{"compound": "initially bare Al(110), after adsorbing 2.2 Br per nm²", "system": "0.90 nm² cell", "method": "r2SCAN+rVV10", "remark": "from a provisional projection", "avg. ICOHP (Al–Al back bonds, intact), before modification, surface Al binding 1 added Br [eV]": -2.21, "avg. ICOHP (Al–Al back bonds, intact), after modification, surface Al bound to 1 added Br [eV]": -1.93}
{"compound": "a rearranged form of amorphous Al2O3 with F, after adsorbing 7.2 HF per nm²", "system": "1.11 nm² cell", "method": "r2SCAN+rVV10", "remark": "a rebuilt layer, which a real surface needn't reach; from a provisional projection; one patch of a glass that a learned potential made", "average O-Al back-bond ICOHP before surface modification (bonds that stay intact, surface O that receives 1 added H) [eV]": -6.19, "mean ICOHP of remaining oxygen–aluminum back bonds after the modification at surface O attached to 1 added H [eV]": -5.70}
{"compound": "AlN(10-10), with one OH on each top Al and one H on each top N, after adsorbing 2.2 HCl per nm²", "system": "0.93 nm² cell", "method": "r2SCAN+rVV10", "remark": "a rebuilt layer, which a real surface needn't reach; from a provisional projection; the starting surface has a lower form", "average N-Al back-bond ICOHP before surface modification (bonds that stay intact, surface N that receives 1 added H) [eV]": -5.63, "mean ICOHP of remaining nitrogen–aluminum back bonds after the modification at surface N attached to 1 added H [eV]": -5.52}